DFT results

* WAu2 (space group Immm): PET-OMat-S (machine-learned potential) formation energy from the elements 0.48 eV atom⁻¹
* NaMg2AlS4 (space group I-42m): r²SCAN+D4 lowest Γ-point phonon frequency excluding acoustic modes (imaginary reported as negative) 116.0 cm^-1, average high-frequency dielectric constant 3.750, static refractive index n(0) averaged over directions 1.936, double refraction (n_e − n_o) 0.015
* CaLa3Al8 (space group P3m1): r²SCAN+SOC D(E) averaged from about 0.4 eV below to about 0.4 eV above E_F 0.557 states/eV per atom
* Ge6MoWCo4 (space group I4/mmm): DFT (r2SCAN) (remark: without LO-TO splitting) highest phonon wavenumber at q = 0 (without LO–TO splitting) 233 cm^-1
* NbRuAl (space group P-6m2): hybrid DFT (HSE06) c44 -5.16 GPa
* Fr2AgBiBr2Cl4 (space group I4/mmm): PET-MAD-S 1.6 (machine-learned potential) volume per atom 33.2 A^3/atom
* NbZrS2Te2 (space group Cm): r²SCAN+D3(BJ) calculated bandgap energy 0.00 eV
* Mg4PtZnGe2 (space group P-6m2): PET-OMat-S (machine-learned potential) Hill shear modulus 26.40 GPa, E_Hill 70.10 GPa, c11 115.0 GPa, c12 79.94 GPa, c13 27.93 GPa, c33 116.9 GPa